First-principles data

Al4PAs2Sb [R3m, #160] by GFN1-xTB (tight binding) (remark: without LO-TO splitting) => top optical phonon 456 cm-1
BeCu2BrCl3 [Cm, #8], under biaxial strain of -0.8% in the (010) plane by hybrid DFT (HSE06) (remark: without LO-TO splitting) => top optical phonon 547 cm-1
ThTeF2 [Pmmn, #59], ε = -2.4% along [001], all other strain components zero by hybrid DFT (HSE06) (remark: without LO-TO splitting) => top optical phonon 391 cm-1
GaGeSb2 [R-3m, #166] by PET-OMat-S (machine-learned potential) (remark: without LO-TO splitting) => top optical phonon 126 cm-1
half-Heusler HfRhBi by DFT (PBEsol) (remark: without LO-TO splitting) => top optical phonon 188 cm-1
BFCl2 [Cmcm, #63], P = 6 GPa by PET-OMat-S+D3(BJ) (machine-learned potential) (remark: without LO-TO splitting) => top optical phonon 1224 cm-1
BaMgHg2Al2 intermetallic [P-3m1, #164] by PET-MAD-S 1.6 (machine-learned potential) (remark: without LO-TO splitting) => top optical phonon 249 cm-1
LaNiAgGa [R3m] by SevenNet-0 (machine-learned potential) (remark: without LO-TO splitting) => top optical phonon 185 cm-1